Calculated properties

r2SCAN run on Ta2AlC in P63/mmc, Ca diffusion via vacancies, starting from Ca on Al's site and a vacancy of Al, whose lowest pair has Ca moved to Ta's site finished: m_Ca, lowest-energy state = 0 μ_B, ground-state relaxation volume = 10.5 Å^3, shortest Ca-C distance in the lowest-energy state = 2.43 angstrom, shortest Ca-Al distance in the lowest-energy state = 2.82 angstrom, shortest Ca-Ta distance in the lowest-energy state = 2.92 angstrom